PBEsol on r²SCAN geometries predicts that one impact of a neutral 25 eV H atom on hydrogen-terminated silicon (100) in the 2×1 reconstruction (one H at each end of every dimer) (incident along the normal, aimed at a point 0.1 Å from the highest Si atom, on a line that passes 0.58 Å from H 1.4 Å above the top and 0.10 Å from Si at the top, slab at 0 K, at the moment of the greatest force on the projectile) (remark: not checked against measurements; the pseudopotentials make the closest collision's repulsion too low; one trajectory, not a mean) has a potential energy (relative to the slab at rest and the projectile far away) of 20.45 eV.